Computed values

BiPtTe (Pmn2_1, no. 31), uniaxial strain ε = +1.6% along [001]; MVS; density of states N(E) averaged over approximately E_F ± 0.2 eV: 0.533 states/eV per atom